* trigonal Zn$_{3}$S$_{2}$Se(11$\bar{2}$0) slab (P3m1), 3.9 Å slab: PBE electron affinity (EA) 3.21 eV
* TaMoS4 (P-6m2), Nb substituting for Ta, 1 in 4: PBE (remark: doubtful) average DOS within approximately ±0.4 eV of the Fermi level 0.336 states/eV per atom
* trigonal HgCd$_{5}$Se$_{2}$Te$_{4}$ (P3m1), Bi at the Se position (site 2 of 2), substituted fraction x = 1/6: HSE06 (remark: doubtful) total magnetization of the cell 1 μB
* orthorhombic Mn-Co-Pd-Ni compound MnCoPdNi(110) slab (Pmm2), 8.5 Å slab: PBE work function φ 4.50 eV